First-principles data

DFT (r2SCAN) run on AsN2SiTi4 (P-6m2, no. 187) finished: main component V_zz of the EFG tensor at N = -0.09 ×10²¹ V/m², quadrupole asymmetry parameter for nitrogen = 0.00, absolute value of eQV_zz/h at the nitrogen nucleus = 0.045 MHz, highest nuclear quadrupole resonance frequency of nitrogen = 0.034 MHz
r2SCAN+U run on CoF6MgTl2 (Fm-3m, no. 225) finished: main component V_zz of the EFG tensor at Tl = 0.00 ×10²¹ V/m², main component V_zz of the EFG tensor at Mg = -0.043 ×10²¹ V/m², quadrupole asymmetry parameter for magnesium = 0.05, absolute value of eQV_zz/h at the magnesium nucleus = 0.209 MHz, highest nuclear quadrupole resonance frequency of magnesium = 0.063 MHz, main component V_zz of the EFG tensor at Co = 8.92 ×10²¹ V/m²
DFT (r2SCAN) run on HfNi10Sc (Pmmm, no. 47) finished: main component V_zz of the EFG tensor at Sc = 4.12 ×10²¹ V/m², quadrupole asymmetry parameter for scandium = 0.04, absolute value of eQV_zz/h at the scandium nucleus = 21.9 MHz, highest nuclear quadrupole resonance frequency of scandium = 4.70 MHz, main component V_zz of the EFG tensor at Hf = 25.2 ×10²¹ V/m², quadrupole asymmetry parameter for hafnium = 0.05
DFT (r2SCAN) run on O6RbTaTe (Imma, no. 74) finished: main component V_zz of the EFG tensor at Rb = 0.47 ×10²¹ V/m², quadrupole asymmetry parameter for rubidium = 0.28, absolute value of eQV_zz/h at the rubidium nucleus = 1.51 MHz, highest nuclear quadrupole resonance frequency of rubidium = 0.762 MHz, main component V_zz of the EFG tensor at Ta = -20.4 ×10²¹ V/m², quadrupole asymmetry parameter for tantalum = 0.47
DFT (r2SCAN) run on Ga3NbO14Ra3Si2 (P321, no. 150) finished: main component V_zz of the EFG tensor at Ra = -22.3 ×10²¹ V/m², quadrupole asymmetry parameter for radium = 0.58, main component V_zz of the EFG tensor at Ga = -7.18 ×10²¹ V/m², quadrupole asymmetry parameter for gallium = 0.07, absolute value of eQV_zz/h at the gallium nucleus = 29.7 MHz, highest nuclear quadrupole resonance frequency of gallium = 14.9 MHz
r2SCAN+rVV10 run on Cs2PbCe2Se6 (C2/m) finished: main component V_zz of the EFG tensor at Ce = 4.10 ×10²¹ V/m², quadrupole asymmetry parameter for cerium = 0.09
DFT (r2SCAN) run on Hf2V3Ru (P63/mmc) finished: main component V_zz of the EFG tensor at Hf = -2.56 ×10²¹ V/m², quadrupole asymmetry parameter for hafnium = 0.00, absolute value of eQV_zz/h at the hafnium nucleus = 208 MHz, highest nuclear quadrupole resonance frequency of hafnium = 44.6 MHz, main component V_zz of the EFG tensor at V = 1.51 ×10²¹ V/m², quadrupole asymmetry parameter for vanadium = 0.59
DFT (r2SCAN) run on Ba3MgTe2O9 (P-3m1) finished: main component V_zz of the EFG tensor at Mg = 0.17 ×10²¹ V/m², quadrupole asymmetry parameter for magnesium = 0.00, absolute value of eQV_zz/h at the magnesium nucleus = 0.803 MHz, highest nuclear quadrupole resonance frequency of magnesium = 0.241 MHz, main component V_zz of the EFG tensor at Te = -10.3 ×10²¹ V/m², quadrupole asymmetry parameter for tellurium = 0.00